{"formula": "PCl₃", "sg": "P6₃", "xc": "r²SCAN+D4", "E_f [eV atom⁻¹]": -0.85}
{"formula": "Fe₅Co₃P₄", "sg": "Pm", "xc": "r2SCAN", "E_f [eV atom⁻¹]": -0.40}
{"formula": "Eu₂GaTaO₆", "sg": "P2₁/c", "xc": "PBE", "E_f [eV atom⁻¹]": -2.71}
{"formula": "MgBr2·2H2O", "sg": "C2/m", "xc": "PBE", "E_f [eV atom⁻¹]": -1.23}
{"formula": "FeSeBr", "sg": "Pca2₁", "xc": "r²SCAN+rVV10", "E_f [eV atom⁻¹]": -0.44}
{"formula": "AgCu3O4", "sg": "R-3", "xc": "r2SCAN", "E_f [eV atom⁻¹]": -0.51}
{"formula": "Tl₂RhF₆", "sg": "I4/mmm", "xc": "r2SCAN", "E_f [eV atom⁻¹]": -1.92}
{"formula": "Rb₂LiGaF₆", "sg": "Fm3̄m", "xc": "r2SCAN", "E_f [eV atom⁻¹]": -3.09}